Computed values

With DFT-PBE, we obtain for a neutral yttrium vacancy in yttrium sesquioxide in #167 (calculated in a cell of 30 atoms) a net magnetic moment of the simulation cell (spin only) of 3 μ_B and a maximum site-projected spin moment of 0.458 μ_B.